[HSE06@PBE] Tl₂Ga₂SeTe₃ [Fmm2], -1.5% uniaxial strain parallel to [100]: theoretical Eg^dir = 0.580 eV
[HSEsol] SrTiO₃ [R3m]: theoretical Eg^dir = 4.070 eV [measured: SrTiO3 (Pm-3m): smallest direct gap = 3.74 eV (photoelectrolysis quantum efficiency)]